Task: estimate the r²SCAN molecular dynamics result for the recoil ejection of AlF from the surface of fluorinated α-Al2O3(0001), with 15.3 bridging F per nm², then modified (O replaced by 2 F: 0.7 per nm²) (kick along the outward normal to the group AlF as a whole with ligands that it shared with its neighbours, which has 2 Al-O, 3 Al-F and 1 F-Al bonds to the surface and whose Al lies 3.50 Å below the highest atom, 1.37 nm² cell at 0 K) (remark: not checked against measurements; may be off, as the trajectory didn't conserve energy well).
Answer: estimated kinetic energy of outward center-of-mass motion of escaped Al<sub>2</sub>F<sub>6</sub> for a recoil of 13.75 eV 0.06 eV